{"compound": "I3InSn", "space_group": "C2/m", "method": "HSE06", "E_f [eV per atom]": -0.60}
{"compound": "Be2AlGaSi2N6", "space_group": "P1", "method": "r2SCAN", "E_f [eV per atom]": -1.31}
{"compound": "GaLaNi2", "space_group": "P63/mmc", "method": "HSE06", "remark": "doubtful: it includes the strain energy of another functional's geometry", "E_f [eV per atom]": -0.54}
{"compound": "N4Sc2Zr3", "space_group": "P-3m1", "method": "r2SCAN", "E_f [eV per atom]": -1.87}
{"compound": "As2MnNiSr", "space_group": "I-4m2", "method": "PBEsol", "E_f [eV per atom]": -0.63}
{"compound": "C5Ta2Zr4", "space_group": "C2/m", "method": "LDA", "remark": "doubtful: it includes the strain energy of another functional's geometry", "E_f [eV per atom]": -0.87}
{"compound": "NbPtSi", "space_group": "Pnma", "method": "BEEF-vdW", "remark": "doubtful: it includes the strain energy of another functional's geometry", "E_f [eV per atom]": -0.77}
{"compound": "Al6Mo2ScTi7", "space_group": "C2", "method": "PBEsol", "E_f [eV per atom]": -0.36}